Calculated properties

We ran r2SCAN on Ti2NbIn (space group P4/mmm) (remark: the magnetic order is undecided) and found that its maximum local magnetic moment is 0.29 μB, its saturation magnetisation μ_0M_s is 0.00 T, its magnitude of the spin polarization at the Fermi level is 0.0 % and its lowest energy among non-FM spin configurations, referenced to FM is -1 meV per magnetic atom.
We ran r2SCAN on YFeSi2 (space group Cmcm) and found that its D_calc is 4.98 g/cm^3, its decomposition energy ΔEd (compound minus competing phases) is 26 meV/atom, its cohesion energy is 5.13 eV atom⁻¹ and its DOS(EF) is 0.30 per eV per atom.
We ran PBEsol on Mg2PtCu (space group Fm-3m) (wavelength: 532, thickness: 10) and found that its lowest plasma energy ħω_p over all polarisations is 7.61 eV, its power reflection coefficient at 532 nm is 71 %, its localised surface plasmon Q factor (−ε1/ε2) for 532 nm light is 1.05, its CIE L* is 86, its redness (a*) is -4 and its yellowness (b*) is 0.00.
When CsKNb2O6 (space group R3m) is calculated with r2SCAN, the formation enthalpy is -2.65 eV atom⁻¹.
When GaCl (space group Cmcm) is calculated with G0W0 from r2SCAN, the G0W0-corrected r2SCAN minimum direct band gap is 2.87 eV and the direct QP gap minus fundamental QP gap (G_0W_0 from r2SCAN) is 0.52 eV.
When MgTiRhGa (space group F-43m) is calculated with r2SCAN+rVV10, the magnetic moment is 0.00 μB/atom.
We ran r2SCAN on SrTa2N4 (space group Cmcm) and found that its V/N is 12.5 Å3/atom.
We ran derived from perturbation theory for the dielectric response (r2SCAN) on PtHf2N2I4 (space group C2/m) and found that its in-plane birefringence is 0.545.
When LiAuI2 (space group I-42m) is calculated with r2SCAN+rVV10, the V/N is 32.9 Å3/atom.
We ran PBE on Zr4ReGa3 (space group I4/mcm) and found that its magnetic moment is 0.00 μB/atom.
We ran r2SCAN on InMo6S8 (space group R-3) and found that its bandwidth of hyperbolic dispersion is 0.00 eV, its chroma in the L*a*b* color space is 1, its CIE L* is 70, its redness (a*) is 1, its yellowness (b*) is 0.00 and its lowest plasma energy ħω_p over all polarisations is 1.46 eV.
We ran r2SCAN on KC4N3 (space group Pmmn) and found that its static dielectric constant ε0 is 4.9.
When HgInTeCl3 (space group P21/m) is calculated with r2SCAN, the ε∞ is 4.65.
We ran HSE06 on Rb2CuTaSe4 (space group Fddd) and found that its computed band gap is 2.92 eV.
We ran PBEsol on CaAgCd (space group Pnma) (wavelength: 350, thickness: 10) and found that its yellowness (b*) is 3, its chroma in the L*a*b* color space is 4, its flat-surface solar absorptance is 27 %, its visible light transmittance of a film 10 nm thick is 35 %, its bandwidth of hyperbolic dispersion is 0.00 eV and its variation of reflectance R with polarisation at 350 nm is 3 points.
We ran LDA against the same mixture on MgZrGe (space group Pnma) (compare: mixture) and found that its LDA energy relative to the mixture of competing phases is 60 meV/atom.